Computed values

Calculations on Bi on Si's site next to Ga on Si's site in diamond cubic Si (Fd-3m) (charge 0, atom: Bi with 3 Si at 2.61 Å and 1 Ga at 2.67 Å, part of the defect) with HSE06 ΔSCF on r2SCAN geometries (remark: such values missed their lab check, which had only other elements; one k-point can split like atoms by about 0.3 eV; the frozen core may make Bi's shifts too large) yield a Bi 4f BE shift referenced to the bismuth-on-silicon defect with charge +1 of -0.62 eV.